Calculated properties

## gas-phase protolysis Si(CH3)3(N(CH3)2) + HCl → SiCl(CH3)3 + HN(CH3)2
transition-state theory with Eckart tunneling on PW6B95-D3(BJ)//ωB97X-D3(BJ) results
remark: the same calculation in ωB97M-V missed its lab check on rates; overstated, as the saddle lies below the reactants
log10 of the rate constant in cm³ molecule⁻¹ s⁻¹ (100 °C, high-pressure limit): -16.2
log10 of the rate constant in cm³ molecule⁻¹ s⁻¹ (200 °C, high-pressure limit): -15.8
log10 of the rate constant in cm³ molecule⁻¹ s⁻¹ (300 °C, high-pressure limit): -15.5
log10 of the rate constant in cm³ molecule⁻¹ s⁻¹ (400 °C, high-pressure limit): -15.3

## gas-phase dissociative electron attachment e⁻ + ZnCl(OEt) → Zn(OEt) + Cl⁻
r2SCAN-D4//ωB97X-D3(BJ) results
remark: not checked against measurements
thermochemical threshold energy at 0 K: 0.87 eV

## cyclo[CH(SiH$_{3}$)CHCHCHCH]* → C5H5* + SiH$_{3}$* on the Si-terminated IrSi(011) surface (b < a < c)
rev-vdW-DF2 results
remark: not checked against measurements
reaction energy (each species adsorbed separately): -0.83 eV

## Si$_{2}$CN$_{4}$ (space group Aea2, #41), As interstitial defect
HSE results
distance from the As atom to its nearest neighbour, N (charge +3): 2.00 Å
distance from the As atom to its nearest neighbour, N (charge +2): 2.00 Å
distance from the As atom to its nearest neighbour, N (charge +1): 1.89 Å
distance from the As atom to its nearest neighbour, C (charge 0): 1.90 Å
distance from the As atom to its nearest neighbour, C (charge -1): 1.93 Å
distance from the As atom to its nearest neighbour, C (charge -2): 1.97 Å

## 4H-SiC, P substituting for C, 4H phase, carbon k position, q = +1, 1×10²⁶ defects/m³, orientation-averaged, no scattering by free electrons or holes
PBEsol (partly with r2SCAN force constants) + T-matrix and Boltzmann transport results
remark: the same calculation in r2SCAN missed its lab check on dopants that give free carriers; the defect's scattering is probably a little low
lattice thermal conductivity at 200 K: 520 W/(m K)
lattice thermal conductivity at 400 K: 190 W/(m K)
lattice thermal conductivity at 600 K: 120 W/(m K)

## the aqueous cleavage of the Si-Sn bond of SiH3-SnH3 (a cluster model of SiGeSn) by OH⁻, 3 further explicit waters, etchant at 1 mol/L, associative path
ωB97M-V/C-PCM//B3LYP-D4 results
remark: this method missed its lab check; the change with temperature is unreliable
log10 of the Eyring rate per bond in s⁻¹ (80 °C, 1 mol/L of etchant): 4.7

## clean TiN (100) facet, reaction [C4H9S]* + RuO4 → [C4H9S]ORuO3* at a full inhibitor layer of butanethiol (bound by BuSH → C4H9S* + ½ H2; 5.6 per nm²), A = 1.78 nm², P = 10 Pa
transition-state theory on r2SCAN+rVV10 results
remark: not checked against measurements; from a constrained structure, not a true saddle; other bonds change too; the reference layer relaxed to a lower form; the top may be a constrained point on the way into the layer; with estimated vibrations
log10 of the net rate per site in s⁻¹, ignoring competing reactions (150 °C): -7.3
log10 of the net rate per site in s⁻¹, ignoring competing reactions (250 °C): -5.8
log10 of the net rate per site in s⁻¹, ignoring competing reactions (350 °C): -4.7

## bare (100) face of TiN vs. amorphous SiO$_{2}$ with 4.1 OH per nm², initial uptake of MoOCl4 after the inhibitor acetic acid (100 Pa; a layer with a one-molecule gap in each cell wherever it stays), precursor pressure at the surface 10 Pa
transition-state theory on r2SCAN+rVV10 (no better than guessing on published processes) results
remark: this method missed its lab check on sticking probabilities; first steps on ideal surfaces, not a film's selectivity; one patch of a glass that a learned potential made; the slab has a lower form; this approach missed its lab check on selectivity; uptake on TiN(100) is rough
log10 of the uptake rate on TiN(100) over that on SiO2 (250 °C): 6.2